When SiI* + H* → HI* + Si* on CoSi2 (111), Si-terminated surface is calculated with RPBE//rev-vdW-DF2 (remark: not checked against measurements), the reaction energy with each species adsorbed separately is 1.39 eV. When the elementary step *MoBr → *Mo + *Br on Mo(321) is calculated with r2SCAN+rVV10//rev-vdW-DF2 (remark: this method puts whole depositions too far uphill), the reaction energy with each species adsorbed separately is 0.02 eV. We ran RPBE//rev-vdW-DF2 on the Rh(CH2CHCH2)2 + H → Rh(CH2CHCH2) + CH3CHCH2 reaction with all species adsorbed on Rh(111) (remark: this method puts whole depositions too far uphill) and found that its reaction energy with each species adsorbed separately is -0.25 eV. We ran optB88-vdW//rev-vdW-DF2 on the decomposition of surface-bound CH3C(CH)C(CH2)CH3 to surface-bound CH3C(C)C(CH2)CH3 and hydrogen adatom on Ru(0001) (remark: not checked against measurements) and found that its reaction energy with each species adsorbed separately is -0.31 eV. When the reaction C2H2* → CHC* + H* on Al/Ni-terminated NiAl(110) is calculated with RPBE//rev-vdW-DF2 (remark: not checked against measurements), the reaction energy with each species adsorbed separately is 0.63 eV. When Ir(cyclo[C(CH2)CHCHCHCH])(chd)* → Ir(chd)* + cyclo[C(CH2)CHCHCHCH]* on Ir(111) (chd: 1,3-cyclohexadiene) is calculated with rev-vdW-DF2 (remark: this method puts whole depositions too far uphill), the reaction energy with each species adsorbed separately is -0.61 eV. We ran ωB97M-V//r2SCAN+rVV10 on the reaction Cl* + H* → HCl(g) (recombinative desorption) at the two atoms of one dimer (Si-Cl and Ge-H) on Si0.75Ge0.25(001)-(2×1) with H background coverage around the reaction site, fully strained to Si (−1.0%) (2.36 nm² cell) (remark: not checked against measurements; one random arrangement of the alloy) and found that its E_rxn to fully separated products is 2.77 eV. We ran HSE06-D3(BJ)//r2SCAN+rVV10 on the reaction [C2H5O]* + Hf(NMe2)4 → NMe2* + [C2H5O]Hf(NMe2)3 (Hf(NMe2)4 = tetrakis(dimethylamido)hafnium) at a full inhibitor layer of ethanol (bound by EtOH + OH* → C2H5O* + H2O; 3.4 per nm²) on OH-terminated a-MoO3 (4.1 OH/nm²) as a model for molybdenum native oxide (1.46 nm² cell) (remark: not checked against measurements; one patch of a glass that a learned potential made) and found that its reaction energy to the adsorbed products, relative to the separated reactants is -2.20 eV and its reaction energy from the separated reactants to the separated products is -0.69 eV. We ran rev-vdW-DF2 on the decomposition of surface-bound CH3C(CH3)OH to surface-bound CH3C(CH2)OH and hydrogen adatom on Co(0001) (remark: not checked against measurements) and found that its reaction energy with each species adsorbed separately is -0.58 eV. We ran rev-vdW-DF2 on SiHF3* → SiF3* + H* on Si/Ti-terminated Ti5Si3(0001) (remark: not checked against measurements; the program warned about an electronic state) and found that its reaction energy with each species adsorbed separately is -1.03 eV. We ran RPBE//r2SCAN+rVV10 on the etch step F2(g) → F (on a further Si and a further Si) + F (on its neighbour Si), with the surface's Si-Si parted (the first reaction of F2 near the Si-Si back bond of (*Ge)(*Si)(*SiH)SiH; Ge in place of one of the site's Si neighbours) on Si(100)-(2×1):H with one H on each dimer atom (1.18 nm² cell) (remark: not checked against measurements) and found that its reaction energy from the separated reactants to the product is -4.67 eV. We ran rev-vdW-DF2 on the surface reaction CH3CH2CH(ads) → CH3CH2C(ads) + H(ads) on C49-TiSi2(021) with Si termination (lattice parameters a < c < b) (remark: not checked against measurements) and found that its reaction energy with each species adsorbed separately is -0.31 eV. When the reaction O-H* + HfCp(NMe2)3 → O-Hf(C5H5)(NMe2)2* + HNMe2 (HfCp(NMe2)3 = (cyclopentadienyl)tris(dimethylamido)hafnium) at a full inhibitor layer of methanesulfonic acid (bound by MeSO3H + OH* → CH3SO3* + H2O; 3.4 per nm²), less one molecule per cell, on amorphous SiO2 with 4.1 OH/nm² (1.45 nm² cell) is calculated with ωB97M-V//r2SCAN+rVV10 (remark: not checked against measurements; one patch of a glass that a learned potential made; the slab has a lower form), the reaction energy from the separated reactants to the separated products is -0.75 eV. When the reaction Ti(N(CH3)2)2Cl2* + AlI2* → Ti(N(CH3)2)2Cl* + AlClI2* on Al-terminated γ-TiAl(110) is calculated with r2SCAN+rVV10//rev-vdW-DF2 (remark: this method puts whole depositions too far uphill; the slab's lower magnetic state isn't used), the reaction energy with each species adsorbed separately is 0.17 eV. We ran PBE0-D3(BJ) on r2SCAN+rVV10 geometries on the reaction Si-O + H2O → Si-OH + H-O of one molecule with one Si-O bond in Si4O5N2 in the amorphous state (mean over 3 typical bonds) (remark: the same calculation in r2SCAN+rVV10 missed its lab check on reaction energies; a learned potential made the glass; at some sites the attacked bond doesn't fully break) and found that its net reaction energy E_rxn (reference: molecule in vacuum and empty glass matrix, negative values favorable) is 0.99 eV. When N(CH3)3(ads) → CH3N(CH2)CH3(ads) + H(ads) on Al-terminated Al3Ti(110) is calculated with r2SCAN+rVV10//rev-vdW-DF2 (remark: not checked against measurements), the reaction energy with each species adsorbed separately is 0.31 eV. When dissociation of adsorbed CH3C into adsorbed CH3 and adsorbed C on the Si-terminated (112) surface of tetragonal WSi2 is calculated with optB88-vdW//rev-vdW-DF2 (remark: not checked against measurements; the surface itself rearranges), the reaction energy with each species adsorbed separately is 0.31 eV. We ran optB88-vdW//rev-vdW-DF2 on the reaction Al(CH3CH(CH2)CH3)Br* → AlBr* + CH3CH(CH2)CH3* on Al-terminated Al3Ta(110) (remark: this method puts whole depositions too far uphill; the surface itself rearranges) and found that its reaction energy with each species adsorbed separately is 0.60 eV. We ran rev-vdW-DF2 on the transfer of one hydrogen atom from adsorbed Mo(NH)(CO)3 to the Mo/N-terminated β-Mo2N(001) surface to leave adsorbed MoN(CO)3 (remark: this method puts whole depositions too far uphill) and found that its reaction energy with each species adsorbed separately is 0.26 eV. We ran r2SCAN+rVV10 on the reaction O-H* + MoOF4 → O-MoOF3* + HF at a full inhibitor layer of bis(dimethylamino)dimethylsilane (bound by SiMe2(NMe2)2 + H* → SiC4H12N* + C2H7N; 1.8 per nm²) on amorphous Al2O3 with 7.2 OH/nm² (1.11 nm² cell) (remark: not checked against measurements; one patch of a glass that a learned potential made; the slab has a lower form) and found that its reaction energy to the adsorbed products, relative to the separated reactants is -1.22 eV and its reaction energy from the separated reactants to the separated products is -1.05 eV. We ran optB88-vdW//rev-vdW-DF2 on bond scission in SiCl2I2* yielding SiClI2* + Cl* on Si-terminated TiSi(210) (axes chosen so that b < c < a) (remark: not checked against measurements; an adsorbate has partly split) and found that its reaction energy with each species adsorbed separately is -0.87 eV. We ran rev-vdW-DF2 on the reaction Ti(N(CH3)2)2Cl2* → Ti(N(CH3)2)Cl2* + N(CH3)2* on N/Ti-terminated TiN(100) (remark: this method puts whole depositions too far uphill) and found that its reaction energy with each species adsorbed separately is 1.10 eV. When SiFI3* → SiI3* + F* on Co/Si-terminated CoSi(100) is calculated with RPBE//rev-vdW-DF2 (remark: not checked against measurements), the reaction energy with each species adsorbed separately is -0.04 eV. When the etch step *Hf + *OH + HI(g) → *Hf-I + H2O(g) (HI turning OH into H2O) on hydroxylated m-HfO2(-111) with 2.3 terminal and 2.3 bridging OH plus 2.3 H2O per nm² (1.31 nm² cell) is calculated with r2SCAN+rVV10 (remark: not checked against measurements), the reaction energy from the separated reactants to the separated products is -0.51 eV, the reaction energy from the separated reactants to the adsorbed products, before desorption is -1.69 eV and the E_des of the gaseous product is 1.18 eV.